CdMg<sub>3</sub>O<sub>8</sub>Zn<sub>4</sub> in Pm, -1.5% biaxial strain in the (001) plane
functional: PBE
ΔE vs. the undeformed cell: 3.507 meV per atom
avg. in-plane stress (+ = tension): -2.874 GPa

Ac<sub>2</sub>SnZn in Fm-3m, +0.5% biaxial strain in the (001) plane
functional: MACE-MPA-0 (machine-learned potential)
ΔE vs. the undeformed cell: 0.183 meV per atom
avg. in-plane stress (+ = tension): 0.181 GPa

33R-silicon carbide, -1.5% uniaxial strain along [11-20]
functional: PET-OMat-S (machine-learned potential)
ΔE vs. the undeformed cell: 3.432 meV per atom
longitudinal stress in uniaxial tension (+) or compression (−): -7.088 GPa

ordered Si<sub>0.5</sub>Ge<sub>0.5</sub> in Imm2, -0.5% biaxial strain in the (001) plane
functional: LDA
ΔE vs. the undeformed cell: 0.534 meV per atom
avg. in-plane stress (+ = tension): -0.798 GPa

ordered InSe<sub>0.5</sub>S<sub>0.5</sub> in R3m, +0.75% uniaxial strain along [0001]
functional: PET-OMat-S+D3(BJ) (machine-learned potential)
ΔE vs. the undeformed cell: 0.133 meV per atom
longitudinal stress in uniaxial tension (+) or compression (−): 0.195 GPa

Si2GeSn in R3m, -3.6% biaxial strain in the (0001) plane, other dimensions held
functional: MACE-MPA-0 (machine-learned potential)
ΔE vs. the undeformed cell: 33.12 meV per atom
avg. in-plane stress (+ = tension): -6.459 GPa

Hf5CN4 in R-3m, -2.4% biaxial strain in the (0001) plane, other dimensions held
functional: PET-MAD-S 1.6 (machine-learned potential)
ΔE vs. the undeformed cell: 23.38 meV per atom
avg. in-plane stress (+ = tension): -13.99 GPa

ordered W<sub>0.5</sub>Mo<sub>0.5</sub>O<sub>3</sub> in P4mm, -0.5% biaxial strain in the (001) plane
functional: PBE
ΔE vs. the undeformed cell: 0.900 meV per atom
avg. in-plane stress (+ = tension): -1.869 GPa

CdO<sub>3</sub>Zn<sub>2</sub> in Imm2, -0.75% biaxial strain in the (100) plane
functional: PBE+D4
ΔE vs. the undeformed cell: 0.837 meV per atom
avg. in-plane stress (+ = tension): -1.310 GPa

La<sub>3</sub>O<sub>8</sub>Re in Cmcm, -0.5% uniaxial strain along [100]
functional: PBEsol
ΔE vs. the undeformed cell: 0.165 meV per atom
longitudinal stress in uniaxial tension (+) or compression (−): -0.687 GPa

BiLi<sub>2</sub>NbO<sub>6</sub> in R3, +1% biaxial strain in the (10-10) plane
functional: PBE
ΔE vs. the undeformed cell: 1.358 meV per atom
avg. in-plane stress (+ = tension): 2.240 GPa

Pb2HfNbO6 in P4/mmm, [001] axis strained uniaxially by -0.5%
functional: MACE-MPA-0 (machine-learned potential)
ΔE vs. the undeformed cell: 0.258 meV per atom
longitudinal stress in uniaxial tension (+) or compression (−): -1.174 GPa

ordered Zr<sub>0.8</sub>Ti<sub>0.2</sub>N in C2/m, +3% biaxial strain in the (001) plane, other dimensions held
functional: PBE
remark: doubtful
ΔE vs. the undeformed cell: 35.70 meV per atom

MgZn4O5 in Imm2, +2.4% uniaxial strain along [010], other dimensions held
functional: rigid-ion Morse (force field)
ΔE vs. the undeformed cell: 4.427 meV per atom
longitudinal stress in uniaxial tension (+) or compression (−): 4.951 GPa

PF5 in P63/mmc, +2.25% shear strain between [1-100] and [0001]
functional: r2SCAN+D3(BJ)
ΔE vs. the undeformed cell: 0.092 meV per atom
tangential stress: 0.086 GPa

Co<sub>6</sub>HfSi<sub>6</sub>Zr<sub>2</sub> in C2/m, +3% biaxial strain in the (100) plane
functional: SevenNet-l3i5 (machine-learned potential)
ΔE vs. the undeformed cell: 17.68 meV per atom
avg. in-plane stress (+ = tension): 6.843 GPa

Cr3P in I-4, +1.5% biaxial strain in the (001) plane
functional: MACE-MPA-0 (machine-learned potential)
remark: doubtful
ΔE vs. the undeformed cell: 5.729 meV per atom
avg. in-plane stress (+ = tension): 5.283 GPa

Fe<sub>3</sub>Pt<sub>3</sub>ScTa in P-4m2, +2% biaxial strain in the (001) plane
functional: PET-OMat-S (machine-learned potential)
ΔE vs. the undeformed cell: 6.701 meV per atom
avg. in-plane stress (+ = tension): 3.334 GPa

Al<sub>2</sub>Ga<sub>2</sub>GeO<sub>8</sub> in C2/m, +2% uniaxial strain along [001], other dimensions held
functional: PBEsol
ΔE vs. the undeformed cell: 4.121 meV per atom
longitudinal stress in uniaxial tension (+) or compression (−): 6.681 GPa

CrNaSe<sub>2</sub> in R-3m, +0.75% uniaxial strain along [1-100]
functional: MACE-MPA-0 (machine-learned potential)
ΔE vs. the undeformed cell: 0.303 meV per atom
longitudinal stress in uniaxial tension (+) or compression (−): 0.609 GPa

In2GaAlO6 (indium gallium aluminum oxide) in #146, [1-100] axis strained uniaxially by -0.75%
functional: MACE-MPA-0 (machine-learned potential)
ΔE vs. the undeformed cell: 0.464 meV per atom
longitudinal stress in uniaxial tension (+) or compression (−): -1.802 GPa

cubic cadmium telluride, +1% uniaxial strain along [001]
functional: PBE
ΔE vs. the undeformed cell: 0.241 meV per atom
longitudinal stress in uniaxial tension (+) or compression (−): 0.214 GPa

ordered Zr<sub>0.25</sub>Ti<sub>0.75</sub>N in Cmmm, +3% uniaxial strain along [100]
functional: GFN1-xTB (tight binding)
ΔE vs. the undeformed cell: 7.099 meV per atom
longitudinal stress in uniaxial tension (+) or compression (−): 7.707 GPa

Cs<sub>4</sub>PbSe<sub>6</sub>Sn in Cm, +3% biaxial strain in the (001) plane, other dimensions held
functional: PBE
ΔE vs. the undeformed cell: 4.649 meV per atom
avg. in-plane stress (+ = tension): 0.559 GPa

sodium selenate (Na<sub>2</sub>SeO<sub>4</sub>) in Fddd, +2.4% uniaxial strain along [001], other dimensions held
functional: PBE
ΔE vs. the undeformed cell: 1.919 meV per atom
longitudinal stress in uniaxial tension (+) or compression (−): 1.889 GPa

Ca<sub>5</sub>O<sub>6</sub>Zn in P-6m2, -1.5% biaxial strain in the (0001) plane
functional: rigid-ion Morse (force field)
ΔE vs. the undeformed cell: 4.959 meV per atom
avg. in-plane stress (+ = tension): -3.466 GPa

NaLiNi2O4 in C2/m, -1% biaxial strain in the (001) plane
functional: PET-OMat-S (machine-learned potential)
ΔE vs. the undeformed cell: 1.546 meV per atom
avg. in-plane stress (+ = tension): -2.648 GPa

WMoN2 in Cc, -3% biaxial strain in the (001) plane
functional: MACE-MPA-0 (machine-learned potential)
remark: doubtful
ΔE vs. the undeformed cell: 59.30 meV per atom
avg. in-plane stress (+ = tension): -34.32 GPa

MgGeN2 in P3m1, -0.5% biaxial strain in the (0001) plane
functional: LDA
ΔE vs. the undeformed cell: 0.567 meV per atom
avg. in-plane stress (+ = tension): -1.680 GPa

A15 Cr<sub>3</sub>Ge, +2% biaxial strain in the (001) plane
functional: PET-OMAD-S (machine-learned potential)
ΔE vs. the undeformed cell: 13.22 meV per atom
avg. in-plane stress (+ = tension): 8.846 GPa

GaInSSe in P-6m2, -1% uniaxial strain along [1-100]
functional: PBE+D3
ΔE vs. the undeformed cell: 0.633 meV per atom
longitudinal stress in uniaxial tension (+) or compression (−): -0.706 GPa

GeSSe, 2D sheet, -2% biaxial strain in its plane
functional: PBE+D3(BJ)
ΔE vs. the undeformed cell: 8.639 meV per atom
mean in-plane stress (σ<sub>xx</sub> + σ<sub>yy</sub>)/2 (negative in compression): -2.027 N/m